First-principles data

Calculations on a Ga atom (bonded to 4 O; 3.85 Å from the defect) at interstitial H (charge -1; as a hydroxyl; nearest metals Zn at 2.5 Å, Zn at 2.5 Å, Zn at 3.2 Å, Ga at 3.6 Å and In at 3.6 Å) in a-InGaZnO4 at a low density of 4.75 g/cm³ with LAK on r²SCAN geometries (remark: such values missed their lab check; a learned potential made the glass; metals trap two of the electrons, and in HSE06 such forms are almost never as stable as charge +1) yield a ⁷¹Ga quadrupolar coupling constant C_Q of 23.5 MHz.
Calculations on an inhibitor layer of aniline (bound by aniline + OH* → C6H6N* + H2O) on hydroxylated wurtzite ZnO(0001), with 5.6 bridging OH per nm² (1.44 nm² cell) with optB88-vdW//r²SCAN+rVV10 (remark: r2SCAN+rVV10 missed its lab check on layers' densities and losses) yield a differential adsorption reaction energy per molecule, 0 → 0.7 molecules/nm² (negative = exothermic) of -0.11 eV, a differential adsorption reaction energy per molecule, 0.7 → 1.4 molecules/nm² (negative = exothermic) of -0.15 eV, a differential adsorption reaction energy per molecule, 1.4 → 2.1 molecules/nm² (negative = exothermic) of -0.26 eV, a differential adsorption reaction energy per molecule, 2.1 → 2.8 molecules/nm² (negative = exothermic) of -0.42 eV, a differential adsorption reaction energy per molecule, 2.8 → 3.5 molecules/nm² (negative = exothermic) of 0.24 eV and a differential adsorption reaction energy per molecule, 3.5 → 4.2 molecules/nm² (negative = exothermic) of 0.11 eV.
With r²SCAN+rVV10, we obtain for W3Al surface alloy on W(110), confined to the top layer (remark: the added element's arrangement is assumed) a work function of 4.8 eV.
With B2GP-PLYP-D3(BJ)//ωB97X-D3(BJ), we obtain for the gas-phase dissociative electron attachment e⁻ + ZnCl(NSi2H6) → ZnCl⁻ + NSi2H6 (remark: not checked against measurements) a reaction threshold energy from thermochemistry at 0 K of 1.85 eV.
Calculations on a C atom (bonded to H and 2 C, and to Ni of the surface) of intact adsorbed hexafluoroacetylacetone (enol) on bare NiSi (010) substrate (Pnma axes, b < a, c) (surface coverage 0.89 nm⁻²) with r²SCAN ΔSCF on r²SCAN+rVV10 geometries (remark: not checked against measurements; the thin slab distorts; the surface is metastable, as it has a lower form) yield a core-level C 1s binding-energy shift (relative to C bonded to H and 2 C in gaseous Hhfac, after adding the adsorbate-free surface's work function) of -2.39 eV, an initial-state part of the C 1s shift (relative to C bonded to H and 2 C in gaseous Hhfac, after adding the adsorbate-free surface's work function) of 0.62 eV and a final-state (screening) part of the C 1s shift (relative to C bonded to H and 2 C in gaseous Hhfac, after adding the adsorbate-free surface's work function) of -3.01 eV.
With PBEsol ΔSCF on r²SCAN+rVV10 geometries, we obtain for a Cl atom (bonded to 3 Ir of the surface) of reacted Si2Cl6 (split into Cl2Si (on Ir), Cl3Si (on Ir) and Cl (on Ir)) on Ir(111) (clean surface) (surface coverage 0.98 nm⁻²) (remark: not checked against measurements; other products may be lower) a BE(Cl 2p3/2) + Φ(adsorbate-free surface) − BE(Cl 2p3/2, Cl bonded to Si in Si2Cl6 gas) of -1.93 eV.
Calculations on cyclo[C(C(CH2)2)CH(O)CHC(CH2)CHCH]* + O* → cyclo[C(C(CH2)2)CH(O)CHC(CH)CHCH]* + OH* on Ru(0001) with RPBE//rev-vdW-DF2 yield a transition-state energy relative to the separately adsorbed reactants of 1.98 eV.
Calculations on the gas-phase dissociative electron attachment e⁻ + SiMe(NH2) → Si(NH2)⁻ + CH3 with CCSD(T)//ωB97X-D3(BJ) (remark: not checked against measurements; a ground state's spin is unsure) yield a reaction threshold energy from thermochemistry at 0 K of 3.06 eV.
Calculations on the reaction Si-N + NH3 → Si-NH2 + H-N of one molecule with one Si-N bond in amorphous SiBCN with 8% H (modelled as Si28B24N54C8H10) (at one 1.75 Å bond picked as typical, with the attacked Si bonded to 4 N, and the leaving N to 3 Si at angles of 99° and 125° to the bond) with r²SCAN on r²SCAN+rVV10 geometries (remark: the same calculation in r2SCAN+rVV10 missed its lab check on reaction energies; the glass is a bond-switching model; this glass's gap and easiest reactions may be those of defects; the attacked bond doesn't fully break; the search may have missed a lower form) yield an energy change on reaction, starting from the free gas and the gas-free glass (negative when favoured) of 4.04 eV.
Calculations on the polar Pca2₁ phase of ZrO2 with 3.12 cat.% Y and 3.12 cat.% Ta (fully relaxed at zero stress, one Zr30YTaO64 special quasirandom structure, uniform switching path that exchanges the polar and spacer layers) with r²SCAN+rVV10 (remark: the band's highest image may be no saddle; another path to the same state is lower) yield a transition-state volume per cation of 36.91 Å3 and a theoretical band-gap energy (at the transition state) of 4.7 eV.
With ωB97X-D3(BJ), we obtain for the gas-phase reaction Hf(CH3O)3Cp + cyclo[CH2SiH2CH2SiH2] → Hf(CH2SiH2CH2SiH2OCH3)(CH3O)2Cp (second reactant: a molecular model of a carbosilane ring of two Si; surface modeled: a low-k organosilicate) (remark: the new group bends back onto the metal, which a surface may not allow; the bond is only partly broken in the product) a hafnium–oxygen distance across the broken bond in the product of 2.24 angstrom, a BO_Mayer(Hf–O) of the broken bond in the product of 0.38, a new Hf–C bond length in the product of 2.24 angstrom, a MBO of the newly formed Hf–C bond in the product of 0.97, a new Si–O bond length in the product of 1.73 angstrom and a MBO of the newly formed Si–O bond in the product of 0.81.
With rev-vdW-DF2//r²SCAN+rVV10, we obtain for the reaction Si-H* + SnCl4 → Si-Cl* + SnHCl3 on Si(110), with one H on each top Si atom (1.25 nm² cell) (remark: r2SCAN+rVV10 missed its lab check on barriers) a reaction barrier from the adsorbed state of 1.26 eV and a transition-state energy relative to the separated reactants of 0.92 eV.
With r²SCAN ΔSCF on r²SCAN+rVV10 geometries, we obtain for a surface Ti atom (bonded to 5 N, and to C of the adsorbate; level with the adsorbate-free surface's top heavy atom; one of 2 alike) beside intact adsorbed hexafluorobutadiene on bare TiN(100) surface (surface coverage 0.86 nm⁻²) (remark: its lab check passed, but had no case like this; partly dissociated, with a bond stretched by over 18%; at best metastable, as a reacted form is lower) an E_B(Ti 2p3/2) − E_B(substrate Ti 2p3/2) of 0.20 eV, a ΔBE_initial(Ti 2p3/2) vs. substrate peak of 0.19 eV and a Ti 2p3/2 XPS shift due to final-state effects, measured from the substrate's own peak of 0.01 eV.
With PBEsol, we obtain for Li in Fm-3m (r2SCAN structure) a ρ₀λ product (constant mean free path approximation) of 9.66 ×10⁻¹⁶ Ω m².
Calculations on the isolated neutral C–Cs diatomic system (spin treatment: unrestricted, state: lowest found) with scalar-relativistic r²SCAN yield an excess of α over β electrons at an interatomic distance of 1 Å of 1, an excess of α over β electrons at an interatomic distance of 1.1 Å of 1, an excess of α over β electrons at an interatomic distance of 1.2 Å of 1, an excess of α over β electrons at an interatomic distance of 1.3 Å of 1, an excess of α over β electrons at an interatomic distance of 1.4 Å of 1 and an excess of α over β electrons at an interatomic distance of 1.5 Å of 1.
With r2SCAN, we obtain for a single N-for-O substitution in an amorphous oxide with cation composition In:Ga:Zn = 2:3:1 (parent site O, CN = 4: Ga 1.98 Å, In 2.14 Å, In 2.20 Å, In 2.28 Å, Fermi level: CBM, references: ½N2, ½O2) (remark: a learned potential made the glass; not checked against measurements, and a related check on crystals missed; a single hole may be bound too weakly; one site in one model) a formation energy of the defect in the 0 charge state of 4.86 eV.
Calculations on the isolated neutral Au–Bi diatomic system (lowest-energy state found, with respect to the isolated atoms) with scalar-relativistic LDA (remark: not checked against measurements) yield a pair potential V(r) at r = 1 Å of 405.4 eV and a pair potential V(r) at r = 1.1 Å of 259.3 eV.
With r²SCAN+rVV10, we obtain for a vacuum-separated ZrO2 (100) slab containing 6 cation planes and constructed from the non-centrosymmetric orthorhombic structure (space group Pca2_1) (polar axis c, 1×2 cell, bare, doped with 1 Ge for Zr per 51 Å² cell, dopants in the middle layers) (remark: not checked against measurements; includes the doped film's leaving its phase) a Ge solution energy with rutile GeO2 as reactant and monoclinic ZrO2 as product of -0.226 eV per Ge and a magnitude of the change in the vacuum-level step ΔE_vac due to doping of 0.02 eV.
Calculations on the reaction O-H* + Ru(tmm)(CO)3 → O-Ru(CO)3(tmm·H)* (Ru(tmm)(CO)3 = tricarbonyl(trimethylenemethane)ruthenium) at a full inhibitor layer of aniline (bound by aniline + OH* → C6H6N* + H2O; 3.8 per nm²), less one molecule per cell, on amorphous RuO2 film on Ru(0001) bearing 3.8 OH/nm² (model of the native oxide on Ru) (supercell area 1.57 nm², p_gas = 10 Pa) with transition-state theory on optB88-vdW//r²SCAN+rVV10 (remark: not checked against measurements; its electronic state is in doubt; one patch of a glass that a learned potential made; other bonds change too; the product can fall back, so it assumes a further step that takes 1 s; with estimated vibrations) yield a log10 of net reaction events per site per second at 150 °C, disregarding competing reactions of -8.4, a log10 of net reaction events per site per second at 250 °C, disregarding competing reactions of -9.5 and a log10 of net reaction events per site per second at 350 °C, disregarding competing reactions of -10.2.
Calculations on Mg lattice-matched in-plane to an Ta(100) substrate with r²SCAN+rVV10 yield an in-plane misfit strain with respect to fcc (100) of the same atomic volume (positive in tension) of 4.0 %.
With DD-RSH-CAM, we obtain for Ce on C's site in C in Fd-3m (remark: not checked against measurements) a highest stable charge q of 2 e and a minimum stable charge state of -1 e.
With transition-state theory on r²SCAN+rVV10, we obtain for the reaction [C4H7O2]* + HfCp(NMe2)3 → NMe2* + [C4H7O2]Hf(C5H5)(NMe2)2* (HfCp(NMe2)3 = (cyclopentadienyl)tris(dimethylamido)hafnium) at a full inhibitor layer of butanoic acid (bound by nPrCOOH + OH* → C4H7O2* + H2O; 5.0 per nm²) on amorphous HfO2 with 6.7 OH per nm² (1.19 nm² cell, gas at 10 Pa) (remark: not checked against measurements; from a constrained structure, not a true saddle; one patch of a glass that a learned potential made; the final products' energy is unknown; with estimated vibrations) a log10 of net reaction events per site per second at 150 °C, disregarding competing reactions of -46.5, a log10 of net reaction events per site per second at 250 °C, disregarding competing reactions of -39.0 and a log10 of net reaction events per site per second at 350 °C, disregarding competing reactions of -33.9.
With TASK, we obtain for defect complex of an oxygen vacancy and an added hydrogen atom near the a-HfO2/a-InGaZn4O7 heterointerface (0.2 Å from interface 1 on the amorphous HfO2 side) (remark: one site in one model; one charge is only metastable; the passivant doesn't stay bonded at the defect; includes a wider rearrangement of the stack; the same calculation in HSE06 missed its lab check) a (+3/+1) charge transition level above the a-InGaZn4O7 VBM of 2.64 eV.
With PBEsol, we obtain for the band of the Si-O stretch of OH bonded to Si (mixed with the motion of the slab's own bonds; the 3rd highest in wavenumber of 3 such; one mode per cell) at the reacting site after the step O-H* + Si(nPr)(OMe)3 → O-Si(nPr)(OMe)2* + MeOH on α-cristobalite SiO2(101) with 4.9 single silanols per nm² (1.6 nm² cell) (remark: not checked against measurements; the product may have lower forms; rough, from few k-points) a total in-plane IR intensity per cell (both components added) of 130 km/mol.